rev-vdW-DF2 run on BCl3 adsorbed on bare Rh(111), coverage 1.01 per nm², intact (remark: at best metastable, as a reacted form is lower in r2SCAN+rVV10) finished: shortest B-Rh bond length between adsorbate and surface = 2.04 Å